{"formula": "a-InGaZnO (In:Ga:Zn = 4:1:1)", "case": "O atom (neighbours In at 2.10 Å (which has 4 O), In at 2.11 Å (5 O), In at 2.11 Å (5 O); 2.68 Å from the defect) at an O vacancy holding one H (charge -1; as H on metal; the missing O was bonded to 4 In; nearest metals In at 1.8 Å, In at 2.1 Å, In at 2.5 Å, In at 2.5 Å and Ga at 3.4 Å)", "xc": "HSE06 ΔSCF on r2SCAN geometries", "remark": "not checked against measurements; a learned potential made the glass; it may ionize in a larger cell; metals trap two of the electrons, and in HSE06 such forms are almost never as stable as charge +1; without the cell's charged background, about 0.2 eV higher per unit of positive charge", "XPS chemical shift ΔEb of the O 1s level relative to its mean in the defect-free film [eV]": -0.39}
{"formula": "Al2O3 on Ga-terminated GaAs(001)", "case": "O atom (bonded to 2 Ga at 1.82 to 1.97 Å and 1 Al at 1.84 Å; 1.8 Å from the defect's centre; 0.3 Å into the amorphous Al2O3 from the interface) at a Ga dangling bond (backed by two As and one O) (charge +1; 0.9 Å into the GaAs from the interface) in a stack", "xc": "HSE06 ΔSCF", "remark": "atoms' shifts narrowly missed their lab check; one small model of the interface", "O 1s chemical shift from the average binding energy in the bulk-like region of the amorphous Al2O3 in the absence of the defect [eV]": -0.37}
{"formula": "amorphous Ga-Zn-O with Ga:Zn = 1:2", "case": "O atom (neighbours Ga at 1.91 Å (which has 4 O), Zn at 1.97 Å (4 O), Zn at 2.09 Å (4 O), Zn at 2.21 Å (4 O)), no defects, quench #5", "xc": "LAK ΔSCF on r2SCAN geometries", "remark": "not checked against measurements; a learned potential made the glass", "XPS chemical shift ΔEb of the O 1s level relative to its mean in the defect-free film [eV]": -0.11}
{"formula": "monoclinic HfO2(001) film on an amorphous SiO2 substrate", "case": "O atom (bonded to 2 Si at 1.63 Å and 1 Hf at 2.79 Å; 4.2 Å from the defect's centre; 1.7 Å into the amorphous SiO2 from the interface) at an O vacancy (charge +2; 0.6 Å into the amorphous SiO2 from the interface) in a stack", "xc": "PBEsol ΔSCF on HSE06 geometries", "remark": "atoms' shifts narrowly missed their lab check; one small model of the interface; includes this model's interface dipole", "O 1s XPS chemical shift from the mean line inside the monoclinic HfO2 layer of the defect-free stack [eV]": 2.27, "initial-state O 1s binding-energy shift with respect to the mean peak position inside the monoclinic HfO2 without the defect [eV]": 0.95, "final-state contribution to the O 1s core-level shift relative to the average line inside defect-free monoclinic HfO2 [eV]": 1.32}
{"formula": "hexagonal La2O3", "case": "Sc_La, charge 0, atom: O with 1 Sc at 2.02 Å and 3 La at 2.38 Å, 2.0 Å from the defect", "xc": "PBEsol ΔSCF on r2SCAN geometries", "remark": "such values missed their lab check", "O 1s binding energy shift with respect to the corresponding site in the pristine bulk [eV]": 0.41, "ΔEB(O 1s) relative to the perfect-crystal O site average [eV]": 0.54}
{"formula": "a-HfO2 on monolayer WSe2", "case": "O atom (bonded to 3 Hf at 2.09 to 2.19 Å; 3.1 Å from the defect's centre; 4.6 Å into the amorphous HfO2 from the interface) at an O vacancy (charge +2; 6.4 Å into the amorphous HfO2 from the interface) in a stack", "xc": "r2SCAN ΔSCF on HSE06+D3(BJ) geometries", "remark": "atoms' shifts narrowly missed their lab check; one small model of the interface; includes a wider rearrangement of the stack; an unsure alignment; atoms move off their sites; the defect has rebonded away from its first site", "O 1s chemical shift from the average binding energy in the bulk-like region of the amorphous HfO2 in the absence of the defect [eV]": 0.59}
{"formula": "a-InGaZnO (In:Ga:Zn = 2:1:1)", "case": "O atom (neighbours In at 2.05 Å (which has 5 O), In at 2.09 Å (6 O), In at 2.29 Å (4 O); 2.26 Å from the defect) at an O vacancy with one H 3.4 Å away (charge -1; as H on metal; the missing O was bonded to 3 In and 1 Zn; the metals nearest to the vacant site are Ga at 1.6 Å, In at 1.7 Å, In at 2.4 Å, Zn at 3.0 Å and In at 3.6 Å)", "xc": "LAK ΔSCF on r2SCAN geometries", "remark": "not checked against measurements; a learned potential made the glass; metals trap two of the electrons, and in HSE06 such forms are almost never as stable as charge +1; without the cell's charged background, about 0.2 eV higher per unit of positive charge", "XPS chemical shift ΔEb of the O 1s level relative to its mean in the defect-free film [eV]": -1.01}
{"formula": "bixbyite In2O3", "sg": "Ia-3", "case": "Mo on In's site next to N on O's site, charge +2, on the In site with 6 O at 2.13 to 2.23 Å, atom: O with 1 Mo at 1.90 Å and 3 In at 2.30 to 2.42 Å, 1.9 Å from the defect", "xc": "r2SCAN ΔSCF", "remark": "such values missed their lab check", "O 1s core-level shift (CLS) referenced to the ideal bulk crystal [eV]": 1.31, "initial-state term of ΔEB(O 1s) (defective minus perfect crystal) [eV]": 1.58, "final-state contribution to the O 1s core-level shift relative to the perfect crystal [eV]": -0.27}
{"formula": "a-InGaZnO (In:Ga:Zn = 3:2:1)", "case": "O atom (neighbours Ga at 1.93 Å (which has 4 O), Zn at 1.97 Å (4 O), Ga at 2.00 Å (4 O), In at 2.21 Å (5 O); 2.47 Å from the defect) at an O vacancy (charge +2; the missing O was bonded to 2 In, 1 Ga and 1 Zn; nearest metals Ga at 2.0 Å, In at 2.1 Å, Zn at 2.2 Å, In at 2.2 Å and In at 3.4 Å)", "xc": "r2SCAN ΔSCF", "remark": "not checked against measurements; a learned potential made the glass; without the cell's charged background, about 0.2 eV higher per unit of positive charge", "XPS chemical shift ΔEb of the O 1s level relative to its mean in the defect-free film [eV]": 1.28}
{"formula": "amorphous Ga-Zn-O with Ga:Zn = 2:1", "case": "O atom (neighbours Ga at 1.80 Å (which has 4 O), Ga at 1.91 Å (5 O), Ga at 1.96 Å (4 O); 2.47 Å from the defect) at an O vacancy holding two H (charge 0; as two H on metals; the missing O was bonded to 2 Ga and 1 Zn; nearest metals Ga at 1.7 Å, Zn at 1.8 Å, Ga at 2.1 Å, Ga at 3.0 Å and Ga at 3.3 Å)", "xc": "LAK ΔSCF on r2SCAN geometries", "remark": "not checked against measurements; a learned potential made the glass", "XPS chemical shift ΔEb of the O 1s level relative to its mean in the defect-free film [eV]": -0.16}
{"formula": "amorphous Al2O3 on amorphous InGa3Zn2O8", "case": "O atom (bonded to 1 H at 0.98 Å, 1 Ga at 1.85 Å and 1 Zn at 2.00 Å; bonded to the added H; 1.6 Å into the amorphous InGa3Zn2O8 from the interface) at a Ga vacancy with added H (charge 0; 1.5 Å into the amorphous InGa3Zn2O8 from the interface) in a stack", "xc": "r2SCAN ΔSCF on HSE06 geometries", "remark": "atoms' shifts narrowly missed their lab check; one small model of the interface; includes a wider rearrangement of the stack; atoms move off their sites", "O 1s chemical shift from the average binding energy in the bulk-like region of the amorphous InGa3Zn2O8 in the absence of the defect [eV]": 1.82}
{"formula": "amorphous In-Ga-O with In:Ga = 2:1", "case": "O atom (of a hydroxyl; neighbours Ga at 1.92 Å (which has 4 O), Ga at 2.17 Å (5 O), In at 2.37 Å (6 O); H at 0.994 Å; 0.99 Å from the defect) at interstitial H (charge +1; as a hydroxyl; nearest metals Ga at 2.2 Å, Ga at 2.5 Å, In at 2.7 Å, In at 2.8 Å and Ga at 2.8 Å)", "xc": "r2SCAN ΔSCF", "remark": "a learned potential made the glass; without the cell's charged background, about 0.2 eV higher per unit of positive charge", "XPS chemical shift ΔEb of the O 1s level relative to its mean in the defect-free film [eV]": 1.64}
{"formula": "hydroxylated monoclinic HfO2 (-111) facet with 2.3 terminal OH and 2.3 μ-OH groups per nm²", "case": "O atom (in H2O2Zr; bonded to H and Zr, and to Hf of the surface) of the adsorbed product of the step O-H* + O-Zr(OH)3* → (O)2Zr(OH)2* + H2O (earlier: ZrCl4 binds at O-H and loses Cl as HCl, then H2O replaces the grafted group's Cl with OH, releasing HCl (three times)), coverage = 0.76/nm2", "xc": "r2SCAN ΔSCF on r2SCAN+rVV10 geometries", "remark": "not checked against measurements; the product may have lower forms", "O 1s binding energy shift relative to O bonded to 2 H in gas-phase H2O [eV]": -2.71, "O 1s XPS shift due to initial-state effects, relative to O with 2 bonded H neighbors in H2O vapor [eV]": 0.59, "screening contribution to the O 1s binding energy shift with respect to O bound to 2 H atoms in gaseous H2O [eV]": -3.30}
{"formula": "hydroxylated anatase TiO2(001) at a terminal OH coverage of 4.7 nm⁻²", "case": "O atom (bonded to H and P; donating an H bond to O; O-P 1.57 Å) of intact adsorbed BuPO3H2, coverage = 0.78/nm2", "xc": "PBEsol ΔSCF on r2SCAN+rVV10 geometries", "remark": "not checked against measurements; the real surface's full reconstruction is left out", "core-level O 1s binding-energy shift (relative to O bonded to H and P in gaseous BuPO3H2) [eV]": -1.04}
{"formula": "metal-insulator-metal stack (amorphous HfO2, TiN(001) electrodes)", "case": "added O atom (bonded to 2 Hf at 1.95 to 2.03 Å and 1 Ti at 2.01 Å; 1.9 Å into the amorphous HfO2 from the electrode's outer plane) at interstitial O (1.9 Å into the amorphous HfO2 from the electrode's outer plane) in a stack", "xc": "LAK ΔSCF on r2SCAN geometries", "remark": "atoms' shifts narrowly missed their lab check; one small model of the interface; the stack has a lower, rebuilt form; includes a wider rearrangement of the stack; atoms move off their sites; the shift's zero is unsure by a few tenths of an eV", "shift in the oxygen 1s core-electron binding energy from its mean between 3 and 5.5 Å from the metal in defect-free amorphous HfO2 [eV]": -0.57}
{"formula": "low-density non-crystalline InGaZnO4 (mass density 5.53 g/cm³)", "case": "O atom (of those within 4 Å) whose 1s level changes most at an O vacancy holding one H (charge -1; with two electrons trapped on metals)", "xc": "r2SCAN ΔSCF", "remark": "not checked against measurements; a learned potential made the glass; without the cell's charged background, about 0.2 eV higher per unit of positive charge; some sites may ionize in a larger cell; some sites aren't minima in HSE06; some sites include a lasting rearrangement of the glass; most sites are probably less stable than at charge +1", "mean O 1s binding energy of 29 sites minus that of all O atoms in the defect-free film [eV]": -0.30, "Eb(O 1s, lowest of 29 sites) − Eb(O 1s, defect-free film mean) [eV]": -1.27, "ΔBE(O 1s) relative to the O mean in the defect-free film (max of 29 sites) [eV]": 0.91, "mean core-level binding-energy shift ΔEB of O 1s (3 sites bonded to 2 In and 2 Zn, zero at the O average of the defect-free film) [eV]": -0.53}
{"formula": "a-InGaZnO (In:Ga:Zn = 2:3:1)", "case": "O atom (neighbours Ga at 1.86 Å (which has 4 O), In at 2.12 Å (6 O), In at 2.30 Å (6 O), Zn at 2.39 Å (5 O)), no defects, quench #4", "xc": "HSE06 ΔSCF on r2SCAN geometries", "remark": "not checked against measurements; a learned potential made the glass", "XPS chemical shift ΔEb of the O 1s level relative to its mean in the defect-free film [eV]": -0.63}
{"formula": "non-crystalline Al2O3 layer over a non-crystalline In3GaZn2O8 underlayer", "case": "O atom (bonded to 1 Zn at 1.95 Å and 2 In at 2.05 to 2.19 Å; 2.8 Å from the defect's centre; 6.5 Å into the amorphous In3GaZn2O8 from the other interface) at Al on In's site with added H (charge +1; 6.9 Å into the amorphous In3GaZn2O8 from the interface) in a stack", "xc": "r2SCAN ΔSCF on HSE06 geometries", "remark": "atoms' shifts narrowly missed their lab check; one small model of the interface", "EB(O 1s, with defect) − EB(O 1s, same atom without defect) [eV]": 0.59}
{"formula": "SiO2-covered Si(001)", "case": "O atom (bonded to 2 Si at 1.61 to 1.66 Å with an angle of 135°; 3.6 Å from the defect's centre; 0.5 Å into the Si from the interface) at a Si dangling bond (backed by three Si, a model of the Pb1 centre) with Sb in place of the Si (charge 0; 0.3 Å into the Si from the interface) in a stack", "xc": "HSE06 ΔSCF", "remark": "atoms' shifts narrowly missed their lab check; one small model of the interface; includes this model's interface dipole", "O 1s chemical shift from the average binding energy in the bulk-like region of the amorphous SiO2 in the absence of the defect [eV]": -1.49}
{"formula": "nitrided SiO2 film on the polar 4H-SiC surfaces", "case": "O atom (bonded to 2 Si at 1.59 to 1.60 Å with an angle of 139°; 4.8 Å from the defect's centre; 3.5 Å into the amorphous SiO2 from the interface at the C face (000-1) of 4H-SiC) at an O vacancy (charge 0; 4.3 Å into the amorphous SiO2 from the interface at the C face (000-1) of 4H-SiC) in a stack", "xc": "HSE06 ΔSCF", "remark": "atoms' shifts narrowly missed their lab check; one small model of the interface", "EB(O 1s, with defect) − EB(O 1s, same atom without defect) [eV]": -0.01}
{"formula": "bare β-Ga2O3(010)", "case": "O atom (bonded to Mo) of intact adsorbed MoO2Cl2, coverage 0.73 per nm²", "xc": "r2SCAN ΔSCF on r2SCAN+rVV10 geometries", "remark": "not checked against measurements; the surface is metastable, as it has a lower form; at best metastable, as a reacted form is lower; less sure, as electrons probably drifted into a level that the hole pulls down", "O 1s BE shift (reference: O attached to Mo in MoO2Cl2 vapor) [eV]": -1.48, "final-state contribution to the O 1s core-level shift relative to O bonded to Mo in gas-phase MoO2Cl2 [eV]": -1.57}
{"formula": "a-HfO2 between platinum (111) contacts", "case": "O atom (bonded to 3 Hf at 2.00 to 2.15 Å; 2.8 Å from the defect's centre; 3.1 Å into the amorphous HfO2 from the electrode's outer plane) at interstitial N (0.9 Å outside the electrode's outer plane) in a stack", "xc": "PBEsol ΔSCF on r2SCAN geometries", "remark": "atoms' shifts narrowly missed their lab check; one small model of the interface; the stack has a lower, rebuilt form; the shift's zero is unsure by a few tenths of an eV", "shift in the oxygen 1s core-electron binding energy from its mean between 3 and 5.5 Å from the metal in defect-free amorphous HfO2 [eV]": -0.32, "initial-state part of the O 1s XPS chemical shift, measured from the mean line position 3–5.5 Å away from the metal in amorphous HfO2 with the defect absent [eV]": -0.17, "final-state (screening) contribution to the O 1s binding-energy shift with respect to the mean peak position 3–5.5 Å from the metal in amorphous HfO2 without the defect [eV]": -0.15}
{"formula": "HfO2/SiO2 (IL)/Si(001)", "case": "O atom (bonded to 2 Si at 1.64 to 1.65 Å with an angle of 144°; 3.6 Å from the defect's centre; 2.4 Å into the amorphous SiO2 from the Si/SiO2 interface at the channel's lower face) at an O vacancy (charge 0; 0.2 Å into the Si from the Si/SiO2 interface at the channel's lower face) in a stack", "xc": "PBEsol ΔSCF on HSE06 geometries", "remark": "atoms' shifts narrowly missed their lab check; one small model of the interface", "EB(O 1s, with defect) − EB(O 1s, same atom without defect) [eV]": 0.03, "initial-state part of the defect-induced O 1s BE shift (same atom, with vs. without the defect) [eV]": 0.06, "final-state contribution to the O 1s core-level shift relative to the same atom without the defect [eV]": -0.03}
{"formula": "amorphous In-Ga-Zn oxide (In:Ga:Zn = 1:3:6)", "case": "O atom (neighbours Ga at 1.90 Å (which has 4 O), Zn at 1.97 Å (4 O), Zn at 2.03 Å (3 O), In at 2.17 Å (5 O); 2.61 Å from the defect) at an O vacancy (charge 0; the missing O was bonded to 1 Ga and 3 Zn; nearest metals Ga at 1.6 Å, Zn at 1.7 Å, Zn at 1.8 Å, Zn at 2.7 Å and Zn at 3.0 Å)", "xc": "r2SCAN ΔSCF", "remark": "not checked against measurements; a learned potential made the glass", "XPS chemical shift ΔEb of the O 1s level relative to its mean in the defect-free film [eV]": 0.80}
{"formula": "bare Pt(111)", "case": "O atom (bonded to 3 Pt of the surface) of reacted N2O (split into N2 (on Pt) and O (on Pt)), coverage 0.94 per nm²", "xc": "PBEsol ΔSCF on r2SCAN+rVV10 geometries", "remark": "not checked against measurements; other products may be lower", "O 1s BE shift (after adding the work function of the surface without adsorbates, reference: O attached to N in N2O vapor) [eV]": -5.67}
{"formula": "amorphous In-Zn-O with In:Zn = 5:1", "case": "O atom (neighbours Zn at 1.88 Å (which has 4 O), In at 2.03 Å (5 O), In at 2.08 Å (5 O); 2.62 Å from the defect) at an O vacancy holding one H (charge +1; as H on metal; the missing O was bonded to 3 In; nearest metals In at 2.0 Å, In at 2.3 Å, In at 2.3 Å, Zn at 3.0 Å and In at 3.4 Å)", "xc": "HSE06 ΔSCF on r2SCAN geometries", "remark": "not checked against measurements; a learned potential made the glass; without the cell's charged background, about 0.2 eV higher per unit of positive charge", "XPS chemical shift ΔEb of the O 1s level relative to its mean in the defect-free film [eV]": 0.05}
{"formula": "amorphous Ga-Zn-O with Ga:Zn = 1:1", "case": "O atom (neighbours Ga at 1.90 Å (which has 4 O), Zn at 2.01 Å (4 O), Zn at 2.06 Å (4 O), Zn at 2.12 Å (4 O)), no defects, quench #8", "xc": "r2SCAN ΔSCF", "remark": "not checked against measurements; a learned potential made the glass", "XPS chemical shift ΔEb of the O 1s level relative to its mean in the defect-free film [eV]": 0.31}
{"formula": "Si4O5N2-covered Si(001)", "case": "O atom (bonded to 2 Si at 1.62 Å with an angle of 175°; 4.9 Å from the defect's centre; 0.5 Å into the amorphous Si4O5N2 from the interface) at an O vacancy (charge 0; 4.7 Å into the amorphous Si4O5N2 from the interface) in a stack", "xc": "PBEsol ΔSCF on HSE06 geometries", "remark": "atoms' shifts narrowly missed their lab check; one small model of the interface", "EB(O 1s, with defect) − EB(O 1s, same atom without defect) [eV]": -0.08, "initial-state part of the defect-induced O 1s BE shift (same atom, with vs. without the defect) [eV]": -0.06, "final-state contribution to the O 1s core-level shift relative to the same atom without the defect [eV]": -0.02}
{"formula": "pristine tungsten (110) substrate", "case": "O atom (bonded to S, and to W of the surface) of intact adsorbed MeSO3H, coverage = 0.88/nm2", "xc": "RPBE ΔSCF on r2SCAN+rVV10 geometries", "remark": "not checked against measurements; at best metastable, as a reacted form is lower", "core-level O 1s binding-energy shift (relative to O bonded to S in gaseous MeSO3H, 1.43 Å from its heavy neighbour, after adding the adsorbate-free surface's work function) [eV]": -1.11}
{"formula": "H-terminated 4H-SiC(000-1) (one H per surface C)", "case": "O atom (in HO2; bonded to H and O) of reacted O2 (turned into HO2 (with H from the slab, on C)), coverage = 1.02/nm2", "xc": "r2SCAN ΔSCF on r2SCAN+rVV10 geometries", "remark": "not checked against measurements; other products may be lower; less sure, as electrons probably drifted into a level that the hole pulls down", "O 1s binding energy shift relative to O bonded to 2 H in gas-phase H2O [eV]": -3.88, "screening contribution to the O 1s binding energy shift with respect to O bound to 2 H atoms in gaseous H2O [eV]": -4.50}
{"formula": "amorphous In-Ga-Zn oxide (In:Ga:Zn = 5:1:3)", "case": "O atom (neighbours Zn at 1.92 Å (which has 4 O), In at 2.06 Å (5 O), In at 2.18 Å (5 O), In at 2.59 Å (4 O); 3.6 Å from the defect) at an O vacancy (charge 0; the missing O was bonded to 2 In, 1 Ga and 1 Zn; nearest metals In at 1.7 Å, In at 1.9 Å, Zn at 2.6 Å, Ga at 3.2 Å and Ga at 3.3 Å)", "xc": "r2SCAN ΔSCF", "remark": "not checked against measurements; a learned potential made the glass", "XPS chemical shift ΔEb of the O 1s level relative to its mean in the defect-free film [eV]": -0.45}
{"formula": "a-InGaZnO (In:Ga:Zn = 1:4:1)", "case": "O atom (neighbours Ga at 1.90 Å (which has 4 O), Ga at 1.94 Å (5 O), Ga at 2.06 Å (5 O), Ga at 2.13 Å (5 O); 3.66 Å from the defect) at interstitial H (charge -1; as H on metal; nearest metals Ga at 1.6 Å, Ga at 1.6 Å, Ga at 2.5 Å, Ga at 3.1 Å and Ga at 3.3 Å)", "xc": "HSE06 ΔSCF on r2SCAN geometries", "remark": "not checked against measurements; a learned potential made the glass; usually not the lowest form at this charge; includes a lasting rearrangement of the glass; without the cell's charged background, about 0.2 eV higher per unit of positive charge", "XPS chemical shift ΔEb of the O 1s level relative to its mean in the defect-free film [eV]": 0.44}